{"compound": "InGaZnO₄ with an amorphous structure", "system": "In atom (with a share of the trapped electrons; neighbours O at 2.09, 2.12 and 2.19 Å; nearest metal Zn at 2.65 Å; 1.49 Å from the defect) at an O vacancy (charge 0; the missing O was bonded to 1 In and 3 Zn; nearest metals In at 1.5 Å, Zn at 2.0 Å, Zn at 2.1 Å, Zn at 2.2 Å and Ga at 3.9 Å)", "method": "r2SCAN", "remark": "a learned potential made the glass", "sphere-projected s population difference for the same atom (defective minus defect-free)": 0.16}